SiO₂(101) (α-cristobalite, 4.9 single silanols/nm²), band of the O-H stretch of weakly hydrogen-bonded OH bonded to Si (the higher in wavenumber of 2 such; one mode per cell) at the reacting site before the step O-HfI3* + H2S → O-HfI2(SH)* + HI (earlier: HfI4 binds at O-H and loses I as HI), A_cell = 1.6 nm² by r2SCAN+rVV10 -> average length of the stretching bonds 0.963 Å, Cartesian force constant of the bonded pair projected onto the bond axis 49.4 eV/Å², H···O hydrogen-bond length 2.49 Å